compound & space group & method & ΔHf [eV atom⁻¹] & observed \\
\hline
ordered Zr0.5Ti0.5O2 & P2/c & r2SCAN & -3.6 & ZrTiO4 (Pbcn): formation enthalpy = -2024.1 kJ/mol (298 K) \\